Calculated properties

| Formula | Case | Functional | Remark | Result |
|---|---|---|---|---|
| amorphous Al2O3 with 7.2 OH per 100 Å² of surface | reaction MoF6 → MoF5* + F* at a full inhibitor layer of ethanol (bound by EtOH + OH* → C2H5O* + H2O; 5.4 per nm²), less one molecule per cell,, 1.11 nm² surface unit cell, gas-phase pressure of 10 Pa | transition-state theory on r2SCAN+rVV10 | not checked against measurements; one patch of a glass that a learned potential made; the slab has a lower form; with estimated vibrations | log10 of the prefactor of the reaction from the adsorbed state in s⁻¹ (400 °C) 13.2; log10 of the rate constant of the reaction from the adsorbed state in s⁻¹ (400 °C) 3.3 |
| Ru(0001) (clean surface) | reaction HfCp(OMe)3 → Hf(C5H5)(OMe)2* + OMe* (HfCp(OMe)3 = (cyclopentadienyl)trimethoxohafnium), 1.01 nm² surface unit cell, gas-phase pressure of 10 Pa | transition-state theory on r2SCAN+rVV10 | this method missed its lab check on sticking probabilities; with estimated vibrations | log10 of the prefactor of the reaction from the adsorbed state in s⁻¹ (250 °C) 13.6; log10 of the rate constant of the reaction from the adsorbed state in s⁻¹ (250 °C) 8.4 |
| bare (100) face of TiN | reaction SiMe(NMe2)3 → C7H20N3Si* + H* (by C-H scission, with the H going to the surface's N; SiMe(NMe2)3 = tris(dimethylamino)(methyl)silane), 1.16 nm² surface unit cell, gas-phase pressure of 10 Pa | transition-state theory on r2SCAN+rVV10 | this method missed its lab check on sticking probabilities; with estimated vibrations | log10 of the prefactor of the reaction from the adsorbed state in s⁻¹ (250 °C) 11.9; log10 of the rate constant of the reaction from the adsorbed state in s⁻¹ (250 °C) 1.9 |
| amorphous Si3N4 with surface densities of 4.3 NH2 and 4.3 NH per nm² | reaction Mo(CO)6 → MoC6O6(NH2)* (in which the surface's Si-N bond parts, with what it took from the surface in brackets) at a full inhibitor layer of butanal (bound by butanal → C4H8O*; 0.9 per nm²), 1.16 nm² surface unit cell, gas-phase pressure of 10 Pa | transition-state theory on r2SCAN+rVV10 | not checked against measurements; from a constrained structure, not a true saddle; its edge-sharing tetrahedra may be unusually reactive; one patch of a glass that a learned potential made; the slab has a lower form; with estimated vibrations | log10 of the prefactor of the reaction from the adsorbed state in s⁻¹ (250 °C) 12.2; log10 of the rate constant of the reaction from the adsorbed state in s⁻¹ (250 °C) -1.7 |
| W(110) (clean surface) | reaction AlEt3 → AlEt2* + Et* (AlEt3 = triethylaluminium), 1.13 nm² surface unit cell, gas-phase pressure of 10 Pa | transition-state theory on r2SCAN+rVV10 | this method missed its lab check on sticking probabilities; a lower path may exist; a lower, reacted state exists; the saddle may be that of another motion | log10 of the prefactor of the reaction from the adsorbed state in s⁻¹ (250 °C) 12.7; log10 of the rate constant of the reaction from the adsorbed state in s⁻¹ (250 °C) 12.4 |
| amorphous SiO2 dried to 1.4 free OH per nm², with strained Si atoms exposed | reaction SiH3Me → SiCH5* + H* (SiH3Me = methylsilane), 1.45 nm² surface unit cell, gas-phase pressure of 10 Pa | transition-state theory on r2SCAN+rVV10 | this method missed its lab check on sticking probabilities; one patch of a glass that a learned potential made; the slab has a lower form; with estimated vibrations | log10 of the prefactor of the reaction from the adsorbed state in s⁻¹ (250 °C) 11.2; log10 of the rate constant of the reaction from the adsorbed state in s⁻¹ (250 °C) 7.6 |
| bare Pt(111) | reaction HfCp2Cl2 → Hf(C5H5)Cl2* + C5H5* (HfCp2Cl2 = dichlorobis(cyclopentadienyl)hafnium), 1.07 nm² cell, gas at 10 Pa | transition-state theory on r2SCAN+rVV10 | this method missed its lab check on sticking probabilities; a lower, reacted state exists; its electronic state is in doubt; the saddle covers only part of the step; the saddle may be that of another motion; with estimated vibrations | log10 of the prefactor of the reaction from the adsorbed state in s⁻¹ (250 °C) 12.5; log10 of the rate constant of the reaction from the adsorbed state in s⁻¹ (250 °C) 8.2 |
| amorphous HfO2 with 6.7 OH per nm² | reaction O-H* + Hf(NMe2)4 → O-Hf(NMe2)3* + HNMe2 (Hf(NMe2)4 = tetrakis(dimethylamido)hafnium) at a full inhibitor layer of CF3COOH (bound by CF3COOH + OH* → C2O2F3* + H2O; 4.2 per nm²), 1.19 nm² cell, gas at 10 Pa | transition-state theory on r2SCAN+rVV10 | not checked against measurements; a surface atom is drawn up, over an unknown barrier; from a constrained structure, not a true saddle; one patch of a glass that a learned potential made; the top may be a constrained point on the way into the layer; with estimated vibrations | log10 of the prefactor of the reaction from the adsorbed state in s⁻¹ (250 °C) 7.5 |
| Cu(111) (clean surface) | reaction MoCl5 → MoCl4* + Cl* at a full inhibitor layer of butanethiol (bound by BuSH → C4H9S* + ½ H2; 6.1 per nm²), less one molecule per cell,, 1.48 nm² surface unit cell, gas-phase pressure of 10 Pa | transition-state theory on r2SCAN+rVV10 | not checked against measurements; each molecule is taken to wait as the bound ion; from a constrained structure, not a true saddle; includes a rearrangement of the surface; the adsorbed precursor is ionized, so this holds only at about one per cell; the inhibitors move aside, over an unknown barrier; the top may be a constrained point on the way into the layer; with estimated vibrations | log10 of the prefactor of the reaction from the adsorbed state in s⁻¹ (400 °C) 12.2; log10 of the rate constant of the reaction from the adsorbed state in s⁻¹ (400 °C) 8.5 |
| Mo(110) (clean surface) | reaction Mo(NtBu)2(NMe2)2 → Mo(NtBu)2(NMe2)* + NMe2* (Mo(NtBu)2(NMe2)2 = bis(tert-butylimido)bis(dimethylamido)molybdenum) at a full inhibitor layer of (dimethylamino)trimethylsilane (bound by SiMe3(NMe2) → SiC5H14N* + ½ H2; 2.0 per nm²), 1.54 nm² surface unit cell, gas-phase pressure of 10 Pa | transition-state theory on r2SCAN+rVV10 | not checked against measurements; the inhibitors move aside, over an unknown barrier; with estimated vibrations | log10 of the prefactor of the reaction from the adsorbed state in s⁻¹ (250 °C) 8.5; log10 of the rate constant of the reaction from the adsorbed state in s⁻¹ (250 °C) -11.9 |
| amorphous TiO2 with 4.1 OH per nm² | reaction C3H9Si* + H2O → C3H10OSi + H* at a full inhibitor layer of (dimethylamino)trimethylsilane (bound by SiMe3(NMe2) + H* → SiC3H9* + C2H7N; 3.4 per nm²), 1.46 nm² cell, gas at 10 Pa | transition-state theory on r2SCAN+rVV10 | this method missed its lab check on layers' densities and losses; one patch of a glass that a learned potential made; with estimated vibrations | log10 of the prefactor of the reaction from the adsorbed state in s⁻¹ (250 °C) 11.4; log10 of the rate constant of the reaction from the adsorbed state in s⁻¹ (250 °C) -0.3 |
| Cu2O(100) with 5.6 bridging OH/nm² (model of native copper oxide) | reaction O-H* + HfCp2Cl2 → O-Hf(C5H5)Cl2* + CpH (HfCp2Cl2 = dichlorobis(cyclopentadienyl)hafnium), 1.43 nm² surface unit cell, gas-phase pressure of 10 Pa | transition-state theory on r2SCAN+rVV10 | this method missed its lab check on sticking probabilities; with estimated vibrations | log10 of the prefactor of the reaction from the adsorbed state in s⁻¹ (250 °C) 12.8; log10 of the rate constant of the reaction from the adsorbed state in s⁻¹ (250 °C) 0.9 |